DFT results

formula, space group, system, theory, remark, result
I3Li, P-62m, -, r²SCAN+D4, -, minimum plasma energy over polarizations 0.14 eV; plasmonic figure of merit −ε′/ε″ at 633 nm 9.68; optical reflectance for 633 nm light 38 %; solar absorptance of a flat surface 62 %
LaTc2BeSi2, P4/mmm, -, "a learned potential, at 300 K with vibrations, on a structure that the potential relaxed and DFT didn't", -, volume at 300 K from a machine-learned potential including vibrational effects 16.64 Å³ per atom
CoHf3Ta3Te2, P-62m, -, r²SCAN+rVV10, -, volume per atom 19 Å³ per atom
AlNi2Zn2, I4/mmm, -, BEEF-vdW, -, mass per unit volume 7.14 g/cm³; density of states at the Fermi level 0.41 per eV per atom
KO4TlW, Pnma, -, r²SCAN+rVV10, -, magnetic moment per atom 0.0 μB/atom
O4UZn, Imma, -, r2SCAN meta-GGA, -, optical permittivity ε_opt 5.48
rock-salt CTi, -, -, r2SCAN meta-GGA, -, "electrical resistivity due to phonon scattering at 300 K in the direction of highest conductivity, calculated with r²SCAN 11.71 μΩ·cm; r2SCAN electrical resistivity anisotropy ratio (max/min) 1; r2SCAN electron-phonon resistivity at 77 K in the Ziman approximation 0.40 μΩ·cm; r2SCAN relative temperature coefficient of the electron-phonon resistivity, d(ln ρ)/dT, at 300 K 0.56 % per K; Drude relaxation time at 300 K (r2SCAN) 28.7 fs; plasma energy ħω_p (r2SCAN) 3.82 eV"
Ca2Cu2I, P-6m2, -, GGA-PBEsol, -, electrical resistivity of a square nanowire 8 nm wide at 300 K 20.9 μΩ·cm
AgSr, Cmcm, -, r2SCAN meta-GGA, -, E_form -0.3 eV per atom
Cs2LiTlF6, Fm-3m, -, r2SCAN meta-GGA, without LO-TO splitting, highest phonon wavenumber at q = 0 (without LO–TO splitting) 431 cm^-1
CeLiOP, P4/nmm, temperature: 300, "Boltzmann equation in PET-OMat, on a structure that the potential relaxed and DFT didn't", -, "coherence fraction κC/κL at 300 K (MLIP, BTE) 3 %; four-phonon scattering rate normalized to the total rate for heat-carrying phonons at 300 K (BTE with MLP force constants) 5 %; phonon mean free path at which the normalized cumulative κL reaches 0.5 (BTE with an MLFF, T = 300 K) 17.0 nm"
Mn2FeNi, P4/mmm, -, r2SCAN meta-GGA, -, mass per unit volume 7.73 g/cm³; E_hull (compound itself excluded from the hull) 83 meV per atom; atomisation energy per atom 4.01 eV per atom; density of states at the Fermi level 0.45 per eV per atom
C2Ga2Th, P-3m1, -, vdW-DF3-opt2, -, volume per atom 14 Å³ per atom
MnPtBr6, R-3, -, r²SCAN+U+rVV10, -, smallest separation ΔE_min to the next band for near-edge hole states 0.00 eV; lowest hole effective mass in any crystal direction 1.89 mₑ; effective hole mass mh* along the direction of largest mass 3.26 mₑ; energy separation to the next band at the valence band maximum 0.06 eV
S2SnZn, Pbca, -, r2SCAN meta-GGA, -, E_form -0.7 eV per atom
O4PSb, P21/m, -, HSE06 hybrid DFT, -, computed Eg 5.6 eV
Bi6BrNi, Cm, metal: Li, r²SCAN+rVV10, -, reduction potential vs. Li 2.39 V; Li capacity of the first reduction step 19 mAh/g
AlNaS2, R-3m, -, "a calculation of effective masses (r²SCAN on HSE06's structure, without spin-orbit coupling)", -, lowest hole effective mass in any crystal direction 0.82 mₑ; effective hole mass mh* along the direction of largest mass 14.3 mₑ; energy separation to the next band at the valence band maximum 0.51 eV; smallest r²SCAN direct gap between the first and second conduction bands near the band edge 1.84 eV; smallest separation ΔE_min to the next band for near-edge hole states 0.00 eV
CaRuSi, P4/nmm, -, r2SCAN meta-GGA, -, volume per atom 20 Å³ per atom
PaPt4Th2, P1, -, r2SCAN meta-GGA, -, E_form -1.2 eV per atom
BiCl2, Ccce, -, r²SCAN+D4, -, magnetic moment per atom 0.0 μB/atom
Cs2F6Pt, P-3m1, -, r²SCAN+rVV10, -, volume per atom 18 Å³ per atom
AuH2Rb, R-3m, -, r2SCAN meta-GGA, -, bulk modulus K 11 GPa
FeRh3, I4/mmm, -, r2SCAN meta-GGA, -, site magnetic moment (max.) 3.33 μB; Js 0.00 T; spin polarization ratio at the Fermi energy (absolute value) 0.0 %; E(lowest non-FM order) − E(FM) -37 meV per magnetic atom